vdW-DF-cx run on Mg2ScSn (#123), under biaxial strain of +2.4% in the (001) plane, other dimensions fixed finished: near-Fermi-level density of states (DOS, window half-width ≈ 0.2 eV) = 0.400 states/eV per atom, Fermi velocity averaged over the Fermi surface = 6.098 10⁵ m/s, E_strained − E_unstrained = 11.09 meV per atom, mean biaxial stress (tension positive) = 3.353 GPa
PBEsol run on PtGeSTe (#12) finished: near-Fermi-level density of states (DOS, window half-width ≈ 0.2 eV) = 0.491 states/eV per atom